Computed values

1. Sr₂ScNbO₆ (Fm3̄m): DFT-r2SCAN enthalpy of formation -3.45 eV per atom
2. Co₂PtNi₃ (P3m1), under biaxial strain of -2.4% in the (0001) plane: TASK average DOS within approximately ±0.2 eV of the Fermi level 0.999 states/eV per atom, near-E_F spin polarization -75.14 %, largest atomic spin magnetic moment 1.998 Bohr magnetons